First-principles data

low quartz (SiO2), interstitial Na atom neighboring substitutional Hf on the Si site (Na_i–Hf_Si), charge +1, atom: O with 1 Si at 1.62 Å, 1 Hf at 1.96 Å and 1 Na at 2.48 Å, 2.0 Å from the defect / DFT (r2SCAN) / ground-state Bader charge of O -1.48 e / Bader charge difference Δq of O (defective minus pristine crystal) 0.15 e
hydroxylated m-HfO2(-111) surface bearing 2.3 terminal and 2.3 bridging OH plus 2.3 H2O per nm², reaction O-H* + AlMe3 → O-AlMe2* + CH4 (first ligand exchange), 1.31 nm² supercell / RPBE//r2SCAN+rVV10 (remark: not checked against measurements; other bonds change too) / energy of adsorption before reaction, with negative values for bound states -0.23 eV